## the reaction CNH2* → CNH* + H* on Ni(111)
harmonic transition-state theory on RPBE//rev-vdW-DF2 results
log10(k1/s⁻¹), forward step, T = 200 °C: -1.8
log10(k1/s⁻¹), forward step, T = 300 °C: 0.7
log10(k1/s⁻¹), forward step, T = 400 °C: 2.4
log10 kb (s⁻¹ per site, unit coverages) at 300 °C: 0.6

## gaseous Ir(NO), name: nitrosyliridium
CCSD(T)//ωB97X-D3(BJ) results
remark: not checked against measurements
vertical electron affinity: 1.41 eV
EA_ad: 1.55 eV
vertical detachment energy of the anion: 1.76 eV

## zinc-blende cadmium sulphide, Cl interstitial (Cl_i)
r²SCAN with HSE06 band edges results
remark: a lower state may be missing
highest stable charge state: 1 e
lowest stable charge state: -1 e

## SiCl2N(CH3)2/CoSi2(110) with mixed Co/Si termination
optB88-vdW//rev-vdW-DF2 results
remark: the same calculation in rev-vdW-DF2 missed its lab check
formation energy with gas-phase CH4, NH3, SiH4, HCl and H2 molecules as reference: -1.80 eV